Computed values

We ran PET-OMAD-S (machine-learned potential) on BaNiSn3 (I4mm) (-2% biaxial strain in the (001) plane) and found that its lowest Γ-point phonon frequency excluding acoustic modes (imaginary reported as negative) is 73.18 1/cm.
When CuSc3N2S2 (P-4m2) is calculated with DFT-r2SCAN (remark: doubtful), the lowest Γ-point phonon frequency excluding acoustic modes (imaginary reported as negative) is 64.08 1/cm.
When In3RhGa2 (Immm) (lattice parameters set to Mg3RhGa2 values) is calculated with DFT-PBEsol, the lowest Γ-point phonon frequency excluding acoustic modes (imaginary reported as negative) is 37.95 1/cm.
When Pb2HgSn2S5 (R-3m) is calculated with DFT (LDA), the lowest Γ-point phonon frequency excluding acoustic modes (imaginary reported as negative) is 38.06 1/cm.